HSE predicts that the Pd-Ag-Zn compound Pd3AgZn [C2/m, no. 12] (remark: doubtful: it includes the strain energy of another functional's geometry) has a formation energy of -0.40 eV/atom.

rVV10 predicts that a free-standing 2D crystal of AtCaF [P4/nmm, no. 129] (1L) has a formation energy of -2.80 eV/atom.